First-principles data

reaction Ru(cymene)(chd)* → Ru(cymene)* + chd* on Ru(0001) precovered with 7.5 O per nm², 1.59 nm² cell, chd: 1,3-cyclohexadiene, cymene: p-cymene | rev-vdW-DF2 (remark: this method missed its lab check on clean surfaces' barriers; the path may rise further; only an estimate, as no saddle converged) | transition-state energy referenced to the vapor-phase reactant -0.31 eV
the reaction (CH3)2NNH2* → N(CH3)2* + NH2* on Mo(110) precovered with 2.3 (EtCp) per nm², 1.75 nm² cell | r2SCAN+rVV10//rev-vdW-DF2 (remark: the same calculation in rev-vdW-DF2 missed its lab check on clean surfaces' barriers; any barrier to entering the layer is left out) | transition-state energy referenced to the vapor-phase reactant -0.54 eV